Computed values

DFT (LDA) run on TaNb6WC4 in P3m1, at 2 GPa finished: density of states within about 0.4 eV of the Fermi energy = 0.454 states/eV per atom
PBEsol+U run on trigonal Ta2MoO6 in P-31m, no. 162 finished: magnetic moment = 0.41 μB per atom
HISS run on orthorhombic Lu2Cu2SrPbS6 in Amm2, no. 38 finished: computed minimum vertical band gap = 3.126 eV, hole conductivity effective mass (directional harmonic mean) = 1.529 m₀
DFT-PBEsol run on orthorhombic BiMoN3 in Ama2, no. 40 finished: volume = 15.3 Å3/atom
MACE-MPA-0 (machine-learned potential) run on tetragonal Mg5Pd4Fe in P4/mmm, no. 123 (remark: doubtful: it relaxed to a cell whose proportions differ from the given one's by over 8%; without LO-TO splitting) finished: ω_max(Γ) = 280 1/cm
rev-vdW-DF2+SOC run on trigonal chromium thiochloride in P3m1, no. 156, under an applied pressure of 2 GPa finished: computed E_gap = 0.95 eV
DFT-PBEsol run on orthorhombic FeNi2B in Pnma, no. 62 finished: a = 5.229 Å, unit cell dimension b = 6.572 Å, c-axis lattice parameter = 4.323 Å, crystal density = 8.227 g/cc, mean nearest-neighbor separation = 2.022 Å, d_min(Ni–first shell) = 2.010 Å
PET-OMAD-S (machine-learned potential) run on rhombohedral NbVRu3Sn2 in R3m, no. 160 finished: bulk modulus K = 195 GPa
MACE-MPA-0 (machine-learned potential) run on trigonal Ga2Al4Sb3As3 in P3m1, no. 156 finished: elastic constant C44 = 24.56 GPa, Poisson's ratio (Voigt–Reuss–Hill average) = 0.298, empirically estimated Vickers hardness = 4.214 GPa, longitudinal sound speed in the polycrystalline material = 4.702 km s⁻¹, speed of sound (shear waves, polycrystal) = 2.522 km s⁻¹, Debye temperature Θ_D from the average sound velocity = 281.5 K
SevenNet-0 (machine-learned potential) run on monoclinic BaAg2IrF8 in P2/m, no. 10 finished: volume = 17.0 Å3/atom
PBEsol+DMFT run on orthorhombic Ca2La2CuAgO8 in Amm2, no. 38, with the lattice vectors of Ba2La2CuAgO8 finished: computed E_gap = 0.00 eV
PET-OMAD-S (machine-learned potential) run on hexagonal La2PdAs2 in P63/mmc, no. 194, (0001) plane strained biaxially by +3% finished: volume = 25.0 Å3/atom
revTPSS run on rhombohedral Li2RuBr6 in R-3, no. 148 finished: highest spin magnetic moment among all atomic sites = 1.392 μB
DFT-r2SCAN run on orthorhombic carbon dioxide in Pnma, no. 62, under an applied pressure of 2 GPa finished: hole conductivity effective mass (directional harmonic mean) = 3.492 m₀
DFT-r2SCAN run on trigonal Ti6O in P-31c, no. 163, (0001) plane strained biaxially by +1% finished: ε_⊥ (normal to the (0001) plane) = -0.547 %
DFT-PBEsol run on monoclinic MgMn2HgSTe3 in Pm, no. 6 (remark: not the ground state) finished: volume = 29.5 Å3/atom